Computed values

We ran rev-vdW-DF2 on Ta(CH₃OH)(CH₃O)₂(NH₂)/ε-TaN(101̄1) (N-terminated surface) and found that its d(Ta_ads–N_surf), shortest is 2.16 angstrom, its d_min(Ta_ads-Ta_surf) is 2.75 angstrom, its d(O_ads–Ta_surf), shortest is 2.12 angstrom, its d(N_ads–Ta_surf), shortest is 2.28 angstrom, its longest intra-adsorbate Ta-O bond length is 2.16 angstrom and its longest intra-adsorbate C-O bond length is 1.45 angstrom.